compound & space group & functional & wavelength (dip in reflectance) [nm] & reflectance (dip in reflectance) [%] \\
\hline
BiSn$_{2}$Sr$_{2}$ & P4/mbm & r2SCAN+rVV10 & 410 & 45 \\
AcAu$_{2}$RbSb$_{2}$ & P$\bar{3}$m1 & r2SCAN+rVV10 & 510 & 31 \\
La2Pd3CuSn4 & P-4m2 & r2SCAN & 440 & 36 \\
Ba$_{2}$Cu$_{2}$PSb & P$\bar{6}$m2 & r2SCAN+rVV10 & 410 & 32 \\
Ca2Sc4P3O2 & I4/mmm & r2SCAN & 570 & 17 \\
CuMn$_{2}$Sb$_{3}$ & P$\bar{4}$m2 & r2SCAN & 550 & 52 \\
Ba2PdPaO6 & P4/mmm & r2SCAN & 500 & 7 \\
ReIr & P-6m2 & r2SCAN & 720 & 49 \\
CaLaCuZn & F-43m & r2SCAN & 590 & 49 \\
TbRe$_{2}$SiC & Cmcm & r2SCAN & 420 & 41 \\
AlCoIrSc & F$\bar{4}$3m & r2SCAN & 400 & 34 \\
F$_{7}$Pb$_{2}$Rb & Cmmm & r2SCAN & 520 & 2 \\